Crystal & Case & Method & Remark & Result \\
\hline
model native oxide of Cu: Cu2O(100), bridging OH coverage 5.6 per nm² & reaction O-H* + MoO2(acac)2 → O-MoO(OH)(acac)2* (MoO2(acac)2 = bis(acetylacetonato)dioxomolybdenum), 1.43 nm² cell & rev-vdW-DF2//r2SCAN+rVV10 & not checked against measurements & reaction energy with the products still adsorbed and the surface annealed, referenced to the separated reactants -1.18 eV \\
amorphous SiO2 with 4.1×10¹⁴ OH/cm² & reaction O-H* + Mn(iPr-amd)2 → O-Mn(iPr-amd)* + HiPr-amd (Mn(iPr-amd)2 = bis(N,N'-diisopropylacetamidinato)manganese) at a full inhibitor layer of (dimethylamino)trimethylsilane (bound by SiMe3(NMe2) + H* → SiC3H9* + C2H7N; 2.8 per nm²), 1.45 nm² cell & optB88-vdW//r2SCAN+rVV10 & not checked against measurements; one patch of a glass that a learned potential made; the slab has a lower form & reaction energy to the adsorbed products, relative to the separated reactants 0.77 eV; reaction energy from the separated reactants to the separated products 0.30 eV \\
disordered RuO2/Ru(0001) with 3.8 OH nm⁻², a stand-in for ruthenium's native oxide & reaction Ru(EtCp)2 → Ru(EtCp)* + EtCp* (Ru(EtCp)2 = bis(ethylcyclopentadienyl)ruthenium), 1.57 nm² cell & optB88-vdW//r2SCAN+rVV10 & not checked against measurements; its electronic state is in doubt; one patch of a glass that a learned potential made & reaction energy to the adsorbed products, relative to the separated reactants 0.21 eV \\
hydrogen-terminated silicon (110) surface with one H atom on each topmost Si & reaction Si-H* + MoCl5 → Si-Cl* + MoHCl4, 1.25 nm² cell & optB88-vdW//r2SCAN+rVV10 & not checked against measurements & reaction energy to the adsorbed products, relative to the separated reactants -0.70 eV; reaction energy from the separated reactants to the separated products -0.12 eV; gaseous product desorption energy 0.58 eV \\
chlorinated monoclinic HfO2(-111) slab with a terminal Cl density of 2.3 nm⁻² and a bridging Cl density of 6.9 nm⁻² & reaction Cl* + Hf(MeCp)2Me(OMe) → OMe* + Hf(MeCp)2MeCl (Hf(MeCp)2Me(OMe) = methoxo(methyl)bis(methylcyclopentadienyl)hafnium), 1.31 nm² cell & HSE06-D3(BJ)//r2SCAN+rVV10 & not checked against measurements; includes the strain of a crowded layer & reaction energy to the adsorbed products, relative to the separated reactants -1.14 eV; reaction energy from the separated reactants to the separated products -0.34 eV; gaseous product desorption energy 0.80 eV \\
hydroxylated hexagonal La2O3(0001), with 10.0 OH per nm² & reaction [C6H6N]* + MoCl5 → Cl* + [C6H6N]MoCl4 at a full inhibitor layer of aniline (bound by aniline + OH* → C6H6N* + H2O; 3.3 per nm²), 1.20 nm² cell & rev-vdW-DF2//r2SCAN+rVV10 & not checked against measurements; other bonds change too; the slab has a lower form; the surface has many forms, and lower ones may exist & reaction energy to the adsorbed products, relative to the separated reactants -2.83 eV; reaction energy from the separated reactants to the separated products -1.91 eV \\
clean W(110) & reaction C2H5S* + H2 → C2H6S + H* at a full inhibitor layer of diethyl sulfide (bound by Et2S → C2H5S* + C2H5*; 2.7 per nm²), 1.48 nm² cell & optB88-vdW//r2SCAN+rVV10 & r2SCAN+rVV10 missed its lab check on layers' densities and losses; the reference surface relaxed to a lower form & reaction energy from the separated reactants to the separated products 1.79 eV \\
amorphous MoO3 with 4.1 OH per nm² (a model of molybdenum's native oxide), carrying the product of O-H* + MoO2Br2 → O-MoO2Br* + HBr & reaction MoO2Br* + H2 → MoHOBr(OH)*, 1.46 nm² cell & rev-vdW-DF2//r2SCAN+rVV10 & not checked against measurements; one patch of a glass that a learned potential made; the precursor's own reaction is doubtful; the reference surface relaxed to a lower form & reaction energy to the adsorbed products, relative to the separated reactants 0.42 eV \\
Ge(100)-(2×1):H with one H per dimer atom & reaction Ge-H* + aniline → Ge-NHPh* + H2, 1.28 nm² cell & HSE06-D3(BJ)//r2SCAN+rVV10 & not checked against measurements & reaction energy to the adsorbed products, relative to the separated reactants -0.13 eV; reaction energy from the separated reactants to the separated products -0.05 eV; gaseous product desorption energy 0.08 eV \\
clean Co(0001) & reaction MoCl5 → MoCl5* (between the inhibitors) at a full inhibitor layer of butylphosphonic acid (bound by BuPO3H2 → PC4H10O3* + ½ H2; 5.4 per nm²), less one molecule per cell,, 1.47 nm² cell & r2SCAN+rVV10 & not checked against measurements; the inhibitors move aside, over an unknown barrier & reaction energy to the adsorbed products, relative to the separated reactants -1.91 eV \\
Si0.5Ge0.5(100)-(2×1) with the dangling bond of each dimer atom saturated by one H & reaction Si3H8 → SiH(SiH3)2* + H* (opening one of the surface's Si-Ge bonds), 1.22 nm² cell & r2SCAN+rVV10 & not checked against measurements; one random arrangement of the alloy & reaction energy to the adsorbed products, relative to the separated reactants -0.44 eV \\
bare cubic TaN(100), distorted & reaction Ru(C6H6)(chd) → C12H13Ru* + H* (by C-H scission, on the surface's metal atoms; Ru(C6H6)(chd) = (benzene)(1,3-cyclohexadiene)ruthenium), 1.54 nm² cell & rev-vdW-DF2//r2SCAN+rVV10 & not checked against measurements; a structure isn't fully relaxed; its electronic state is in doubt; the ideal slab's distortion is peculiar to this cell & reaction energy to the adsorbed products, relative to the separated reactants -1.73 eV \\
clean Cu(111) & reaction Ru(tmm)(CO)3 → Ru(CO)3* + tmm* (Ru(tmm)(CO)3 = tricarbonyl(trimethylenemethane)ruthenium), 0.88 nm² cell & optB88-vdW//r2SCAN+rVV10 & not checked against measurements & reaction energy to the adsorbed products, relative to the separated reactants -0.95 eV \\
clean Ru(0001) & reaction C6H9* + H2 → BuCCH + H* at a full inhibitor layer of 1-hexyne (bound by BuCCH → C6H9* + ½ H2; 6.3 per nm²), 1.57 nm² cell & RPBE//r2SCAN+rVV10 & r2SCAN+rVV10 missed its lab check on layers' densities and losses & reaction energy to the adsorbed products, relative to the separated reactants 0.12 eV; reaction energy from the separated reactants to the separated products -1.26 eV; gaseous product desorption energy -1.38 eV \\
TiN(111) with θ(O) = 1 at the next N sites and θ(H) = 1/3 on top of the O & reaction Ru(PhEt)(Et-chd) → Ru(PhEt)* + Et-chd (with further changes of bonds; Ru(PhEt)(Et-chd) = (1-ethyl-1,4-cyclohexadiene)(ethylbenzene)ruthenium), 0.93 nm² cell & optB88-vdW//r2SCAN+rVV10 & not checked against measurements; other bonds change too & reaction energy from the separated reactants to the separated products 0.21 eV \\
bare Mo(110) & reaction MoCl5 → MoCl5* (between the inhibitors) at a full inhibitor layer of hexanethiol (bound by HexSH → C6H13S* + ½ H2; 5.9 per nm²), less one molecule per cell,, 1.54 nm² cell & r2SCAN+rVV10 & not checked against measurements; the inhibitors move aside, over an unknown barrier; the reference layer relaxed to a lower form & reaction energy to the adsorbed products, relative to the separated reactants -4.03 eV \\
amorphous WO3 with 4.1 OH per nm² (a model of tungsten's native oxide), carrying the product of O-H* + Ru(tmm)(CO)3 → O-Ru(CO)3(tmm·H)* & reaction Ru(CO)3(tmm·H)* + H2 → RuH(CO)3* + tmm·H2, 1.46 nm² cell & r2SCAN+rVV10 & not checked against measurements; one patch of a glass that a learned potential made & reaction energy to the adsorbed products, relative to the separated reactants -0.68 eV; reaction energy from the separated reactants to the separated products -0.14 eV; gaseous product desorption energy 0.54 eV \\
hydroxylated monoclinic ZrO2(-111), with 4.5 bridging OH per nm² & reaction O-H* + Ru(cymene)(chd) → O-Ru(cymene)(chd·H)* (Ru(cymene)(chd) = (1,3-cyclohexadiene)(p-cymene)ruthenium), 1.33 nm² cell & ωB97M-V//r2SCAN+rVV10 & not checked against measurements & reaction energy to the adsorbed products, relative to the separated reactants -0.29 eV \\
amorphous InGaZnO4 with 6.9×10¹⁴ OH/cm² & reaction Ru(tmm)(CO)3 → Ru(tmm)(CO)2* + CO (Ru(tmm)(CO)3 = tricarbonyl(trimethylenemethane)ruthenium) at a full inhibitor layer of aniline (bound by aniline + OH* → C6H6N* + H2O; 4.3 per nm²), less one molecule per cell,, 1.16 nm² cell & HSE06-D3(BJ)//r2SCAN+rVV10 & not checked against measurements; one patch of a glass that a learned potential made; the slab has a lower form & reaction energy to the adsorbed products, relative to the separated reactants 2.25 eV; reaction energy from the separated reactants to the separated products 1.54 eV \\
β-Si3N4(0001) with 6.0 OH and 6.0 NH per nm², carrying the product of O-H* + Ru(dmpd)2 → O-Ru(dmpd)* + Hdmpd & reaction Ru(dmpd)* + H2 → RuH* + Hdmpd, 1.50 nm² cell & r2SCAN+rVV10 & not checked against measurements; the precursor's own reaction is doubtful; the slab has a lower form & reaction energy to the adsorbed products, relative to the separated reactants -0.19 eV; reaction energy from the separated reactants to the separated products 2.68 eV; annealed-surface reaction energy, separated reactants to separated products 2.17 eV; gaseous product desorption energy 2.87 eV \\
bare NiSi(010), in the setting Pnma, whose b is the shortest axis & reaction Hf(NMe2)4 → C8H23HfN4* + H* (by C-H scission; Hf(NMe2)4 = tetrakis(dimethylamido)hafnium), 1.13 nm² cell & rev-vdW-DF2//r2SCAN+rVV10 & not checked against measurements; the slab has a lower form & reaction energy to the adsorbed products, relative to the separated reactants -2.13 eV \\
amorphous Al2O3 with 7.2×10¹⁴ OH/cm² & reaction O-H* + InMe3 → O-InMe2* + CH4 (InMe3 = trimethylindium) at a full inhibitor layer of (dimethylamino)trimethylsilane (bound by SiMe3(NMe2) + H* → SiC3H9* + C2H7N; 2.7 per nm²), 1.11 nm² cell & HSE06-D3(BJ)//r2SCAN+rVV10 & not checked against measurements; one patch of a glass that a learned potential made; the slab has a lower form & reaction energy to the adsorbed products, relative to the separated reactants -2.08 eV \\